First-principles data

Q: What does r2SCAN meta-GGA give for K2BaSbH (P4/mmm)?
A: The electron effective mass is 0.44 mₑ.